- GaAl3S2Se4 (P1): r²SCAN isotropic aggregate V_S 2.482 km s⁻¹, elastic Debye temperature θ_D 282.4 K
- Pb2SrTe2Se (Immm): PET-MAD-S 1.6 (machine-learned potential) isotropic aggregate V_S 1.794 km s⁻¹, elastic Debye temperature θ_D 183.9 K
- LiKCsSb (P21/m): PET-MAD-S 1.6 (machine-learned potential) isotropic aggregate V_S 1.493 km s⁻¹, elastic Debye temperature θ_D 146.2 K
- BiScPbSrO6 (R3): r²SCAN isotropic aggregate V_S 2.551 km s⁻¹, elastic Debye temperature θ_D 352.5 K
- Mg2Ta2O7 (P-1): PBEsol isotropic aggregate V_S 2.827 km s⁻¹, elastic Debye temperature θ_D 404.4 K
- Ca3MnCo2Ru3P6 (F222): PET-OMat-S (machine-learned potential) isotropic aggregate V_S 3.485 km s⁻¹, elastic Debye temperature θ_D 458.2 K
- Ir5RhSn8 (P1): SevenNet-0 (machine-learned potential) isotropic aggregate V_S 1.555 km s⁻¹, elastic Debye temperature θ_D 191.2 K
- Pt5PdYb2 (I4/mmm): r²SCAN isotropic aggregate V_S 1.921 km s⁻¹, elastic Debye temperature θ_D 250.2 K
- InCd3Ir2Sr4 (Cm): MACE-MPA-0 (machine-learned potential) isotropic aggregate V_S 1.529 km s⁻¹, elastic Debye temperature θ_D 165.3 K
- Co10NiPtAl4 (Imm2): SevenNet-l3i5 (machine-learned potential) isotropic aggregate V_S 2.327 km s⁻¹, elastic Debye temperature θ_D 344.6 K
- Ga4B2N4AsP (Cm): HSE06 isotropic aggregate V_S 4.596 km s⁻¹, elastic Debye temperature θ_D 665.4 K
- V3Ti5N2 (I4/mmm): HSE06 isotropic aggregate V_S 4.782 km s⁻¹, elastic Debye temperature θ_D 668.1 K